First-principles data

DFT-r2SCAN gives an O atom (bonded to 3 In; 3.15 Å from the defect) at an O vacancy (charge +2; the missing O was bonded to 3 In; nearest metals In at 2.2 Å, In at 2.3 Å, In at 2.5 Å, In at 3.4 Å and In at 3.4 Å) in amorphous indium gallium oxide with an atomic In:Ga ratio of 2:1 (remark: not checked against measurements; a learned potential made the glass; without the cell's charged background, about 0.2 eV higher per unit of positive charge; with the core hole its sign may differ) an initial-state ΔBE(O 1s) vs. the O mean in the defect-free film of -0.54 eV and an initial-state O 1s core-level shift (CLS) from the same atom's binding energy in the pristine structure of 0.29 eV.
DFT-r2SCAN gives an O atom (neighbours Ga at 1.84 Å (which has 4 O), Ga at 1.94 Å (3 O), Ga at 1.98 Å (3 O); 2.49 Å from the defect) at an O vacancy with one H 2.0 Å away (charge -1; as H on metal; the missing O was bonded to 3 Ga; the metals nearest to the vacant site are Ga at 1.2 Å, Ga at 1.5 Å, Ga at 2.9 Å, Ga at 3.3 Å and Ga at 3.5 Å) in amorphous Ga-Zn oxide (Ga:Zn = 5:1) (remark: not checked against measurements; a learned potential made the glass; metals trap two of the electrons; includes a lasting rearrangement of the glass; without the cell's charged background, about 0.2 eV higher per unit of positive charge; with the core hole its sign may differ) an initial-state ΔBE(O 1s) vs. the O mean in the defect-free film of 0.19 eV and an initial-state O 1s core-level shift (CLS) from the same atom's binding energy in the pristine structure of -1.05 eV.